Simulation summary

crystal & space group & case & functional & mean strain normal to the load axis [%] \\
\hline
LaYLu₂O₆ & Pm & uniaxially strained by -2% along [100] & r2SCAN & 0.530 \\